* 2H-aluminum nitride, osmium incorporated on the aluminum sublattice, charge +3, spin 1, about C3v symmetry, nucleus: N with 1 Os at 1.90 Å and 3 Al at 2.01 Å, 1.9 Å from the atom with the most spin: DD-PBE0 on HSE06 geometries isotropic ¹⁴N hfcc 0.57 MHz, ¹⁴N anisotropic hyperfine constant b (A∥ = a + 2b) -2.79 MHz, quadrupolar coupling constant CQ for nitrogen-14 2.09 MHz, N↑ − N↓ in the atom's Voronoi cell 0.173 electrons
* HfZrO4 (P21), interstitial N, an ordered alloy: DFT-r2SCAN nearest-neighbour N–O distance, charge state +2 1.32 angstrom
* the reaction cyclo[C(O)CCH2CHCCCH2CH2]* → cyclo[CCCH2CH2CCCH2CH]* + O* on Ir(100): RPBE//rev-vdW-DF2 barrier height from the adsorbed reactant to the transition state 1.36 eV
* 6-cation-layer free-standing (10-10) slab of hexagonal wurtzite ZnO (P63mc), 2×1 cell with bare faces: 1 Be substituted for Zn, 34 Å² cell, dopant layer = 2nd cation layer from the surface: LDA on r2SCAN+rVV10 geometries (remark: the same calculation in r2SCAN+rVV10 missed its lab check) Be segregation energy relative to the film center, negative when favorable -0.026 eV per Be
* a-In2O3, O atom (bonded to 3 In; 3.95 Å from the defect) at an O vacancy (charge +2; the missing O was bonded to 3 In; nearest metals In at 2.3 Å, In at 2.4 Å, In at 3.3 Å, In at 3.4 Å and In at 4.0 Å): DFT-r2SCAN (remark: not checked against measurements; a learned potential made the glass; includes a lasting rearrangement of the glass; without the cell's charged background, about 0.2 eV higher per unit of positive charge; with the core hole its sign may differ) initial-state O 1s core-level binding energy shift relative to the O average in the defect-free film -0.31 eV, ΔEB(O 1s, initial state) with respect to the same site in the defect-free cell -0.06 eV
* amorphous In-Ga-Zn oxide (In:Ga:Zn = 2:1:2), O atom (bonded to 2 In, 1 Ga and 1 Zn; 3.63 Å from the defect) at interstitial H (charge -1; as a hydroxyl; nearest metals Zn at 2.4 Å, In at 2.5 Å, Zn at 2.6 Å, Zn at 3.0 Å and In at 3.0 Å): DFT-r2SCAN (remark: such values missed their lab check; a learned potential made the glass; it may ionize in a larger cell; metals trap two of the electrons, and in HSE06 such forms are almost never as stable as charge +1; includes a lasting rearrangement of the glass) nuclear quadrupole coupling constant C_Q of ¹⁷O 2.57 MHz, quadrupolar asymmetry 0.58
* Si36O75H6 model of amorphous SiO2 with a 1:6 OH-to-Si ratio, reaction Si-O + CH3OH → Si-OCH3 + H-O of one molecule with one Si-O bond, one site picked for a low-lying product, d(Si–O) = 1.61 Å, ∠Si–O–Si = 141°, attacked Si bound to 4 O, leaving O to 2 Si: r2SCAN on r2SCAN+rVV10 geometries (remark: barely checked against measurements; the glass is a bond-switching model; probably about 0.2 eV too low, to judge by coupled cluster on molecules) ETS (vs. free gas + empty glass) 0.90 eV, Ea (from the molecule's lowest state next to the bond) 0.84 eV
* initially bare Si(111), with adatoms and rest atoms (2×2), after adsorbing 10.4 Cl per nm², reaction Cl(g) → Cl(surface), 1.53 nm² cell: r2SCAN+rVV10 (remark: this method missed its lab check on metals; a rebuilt layer, which a real surface needn't reach) average reaction energy from zero to this coverage -3.82 eV
* gas-phase abstraction by NH2 from Cu(iPr-amd), giving Cu(CH3CH(CH3)NC(CH2)NCH(CH3)CH3) and NH3, iPr-amd: N,N'-diisopropylacetamidinate: transition-state theory with Eckart tunneling on PW6B95-D3(BJ)//ωB97X-D3(BJ) (remark: not checked against measurements; overstated, as the saddle lies below the reactants; the pair may be trapped as a complex) decadic logarithm of the reaction rate constant in cm³ per molecule per second at 100 °C in the high-pressure limit -14.2, decadic logarithm of the reaction rate constant in cm³ per molecule per second at 200 °C in the high-pressure limit -14.3, decadic logarithm of the reaction rate constant in cm³ per molecule per second at 300 °C in the high-pressure limit -14.3, decadic logarithm of the reaction rate constant in cm³ per molecule per second at 400 °C in the high-pressure limit -14.3
* the aqueous cleavage of the Ge-Ge bond of Ge(OH)3-GeH3 (a cluster model of germanium) by HF with H3O⁺, 3 further explicit waters, etchant at 1 mol/L, its parts already together, associative path: B3LYP-D4/C-PCM (remark: this method missed its lab check; ωB97M-V's barriers for Ge and SiGe are far above those from measured etch rates) free energy rise between the two structures that determine the ωB97M-V barrier (25 °C) 188.7 kJ mol⁻¹
* rutile (titanium dioxide), mercury incorporated on the titanium sublattice, net spin moment: 0 μB for charge 0, 1 μB for charge -1, metastable defect configuration for charge 0: DD-r2SCAN + one-dimensional multiphonon theory with HSE06 coupling (remark: one charge is never the lowest (negative U); depends on the cell's size; such values missed their lab check badly, and real capture can be far faster) electron capture cross section by direct multiphonon emission at 300 K for the defect in charge state 0 1.3e-20 cm²
* hydroxylated α-Al2O3(0001), with 5.1 terminal OH and 5.1 bridging OH per nm², surface O atom (bonded to Al, and to Si of the adsorbate; level with the adsorbate-free surface's top heavy atom) beside the adsorbed product of the step O-H* + SiH3(NiPr2) → O-SiH3* + HNiPr2, coverage 0.73 per nm²: r2SCAN on r2SCAN+rVV10 geometries (remark: the product may have lower forms) Q_Bader of O (ground state) -1.64 e, O Bader charge (core-hole state, incl. hole charge) -0.90 e